## subsurface H migration toward the (111) surface of Pt, 2.1 at./nm² of H, subsurface-to-surface migration between the most stable sites, starting depth up to 2.15 Å, not corrected for tunneling
r²SCAN+rVV10 + harmonic transition-state theory on rescaled rev-vdW-DF2 geometries and vibrations results
log₁₀ rate constant (s⁻¹) at 200 °C: 12.5
log₁₀ rate constant (s⁻¹) at 300 °C: 12.7
log₁₀ rate constant (s⁻¹) at 400 °C: 12.8

## amorphous HfSiO4 network, reaction Si-O + H2 → Si-H + H-O of one molecule with one Si-O bond, one reaction site chosen for a low transition state: 1.62 Å bond, attacked Si 4-fold coordinated by O, leaving O linked to 1 Si and 2 Hf, making angles of 98° and 155° with the bond
transition-state theory on r²SCAN+rVV10 results
remark: not checked against measurements; a learned potential made the glass; other bonds change too; may be several orders of magnitude too high; the search is unsure in glasses with a metal; the attacked bond doesn't fully break; no tunnelling or back reaction
log10(k/s⁻¹) at 25 °C, with the molecule already next to the bond: -8.5
log10 of the reaction rate per bond in s⁻¹ at 25 °C, in equilibrium with the gas at 1 bar: -19.0

## H diffusion into the Si-terminated (112) surface of tetragonal WSi2, H areal density 1.2 nm⁻², initial state: most stable surface site, final state: most stable subsurface site no deeper than 2.15 Å, no tunneling
RPBE + harmonic transition-state theory on rescaled rev-vdW-DF2 geometries and vibrations results
remark: not checked against measurements
log₁₀ rate constant (s⁻¹) at 200 °C: -6.8
log₁₀ rate constant (s⁻¹) at 300 °C: -3.3
log₁₀ rate constant (s⁻¹) at 400 °C: -0.8

## amorphous Si2N2O network, reaction Si-O + HF → Si-F + H-O of one molecule with one Si-O bond, attack at the Si of one SiO1N3 unit, 1.64 Å bond taken as typical, leaving O shared by 2 Si with a bridging angle of 122°
transition-state theory on r²SCAN+rVV10 results
remark: not checked against measurements; a learned potential made the glass; other bonds change too; may be several orders of magnitude too high; the highest of 2 saddles; the attacked bond doesn't fully break; a higher saddle may lie on the way; no tunnelling or back reaction
log10(k/s⁻¹) at 25 °C, with the molecule already next to the bond: -14.2
log10 of the reaction rate per bond in s⁻¹ at 25 °C, in equilibrium with the gas at 1 bar: -21.3

## gas-phase reaction Hhfac → CF3CCC(CF3)O + H2O, Hhfac: hexafluoroacetylacetone (enol), hfac: hexafluoroacetylacetonate
transition-state theory on ωB97M(2)//PBE0-D3(BJ) with Lindemann falloff results
remark: the same calculation in ωB97M-V missed its lab check on main-group rates
common logarithm of the gas-phase rate coefficient in s⁻¹ at 300 °C, N2 pressure 100 Pa: -18.4

## outward diffusion of B at the Si-terminated C54-TiSi2(111) surface, axes a < b < c, 1.5 B atoms/nm², from its most stable site up to 2.15 Å deep to that on the surface
r²SCAN+rVV10 + harmonic transition-state theory on rescaled rev-vdW-DF2 geometries and vibrations results
remark: not checked against measurements; the clean surface is partly reconstructed
log₁₀ rate constant (s⁻¹) at 200 °C: 4.2
log₁₀ rate constant (s⁻¹) at 300 °C: 5.7
log₁₀ rate constant (s⁻¹) at 400 °C: 6.8

## hydrogenated amorphous silicon carbonitride (SiCN:H) with 21% H (modelled as Si46N32C26H28), reaction Si-N + NH3 → Si-NH2 + H-N of one molecule with one Si-N bond, at one 1.73 Å bond picked as typical, with the attacked Si bonded to 1 H, 2 N and 1 C, and the leaving N to 3 Si at angles of 123° and 126° to the bond
transition-state theory on r²SCAN+rVV10 results
remark: not checked against measurements; the glass is a bond-switching model; other bonds change too; this glass's gap and easiest reactions may be those of defects; may be several orders of magnitude too high; includes the molecule's move from another atom, where it may react more easily; the attacked bond doesn't fully break; no tunnelling or back reaction
log10(k/s⁻¹) at 25 °C, with the molecule already next to the bond: -1.8

## amorphous Si30B8O72 (borosilicate glass, 4 B : 15 Si), reaction Si-O + HF → Si-F + H-O of one molecule with one Si-O bond, site selected as typical, Si–O distance 1.63 Å, first shell of 4 O for the attacked Si and 2 Si for the leaving O, Si–O–Si = 126°
transition-state theory on r²SCAN+rVV10 results
remark: not checked against measurements; the glass is a bond-switching model; may be several orders of magnitude too high; the highest of 2 saddles; no tunnelling or back reaction
log10(k/s⁻¹) at 25 °C, with the molecule already next to the bond: -9.6
log10 of the reaction rate per bond in s⁻¹ at 25 °C, in equilibrium with the gas at 1 bar: -10.6